Computed values

Within DFT-PBEsol, the band of the Si-O stretch of OH bonded to Hf and Si (one mode per cell) at the reacting site before the step O-H* + O-Hf(OMe)3* → (O)2Hf(OMe)2* + MeOH (earlier: Hf(OMe)4 monomer binds at O-H and loses OMe as MeOH) on amorphous SiO2 with 4.1 OH per nm² (1.5 nm² cell) (remark: such values missed their lab check in r2SCAN+rVV10; one small patch, and a learned potential made the glass) is found to have a vibrational frequency in the harmonic approximation of 847 cm-1.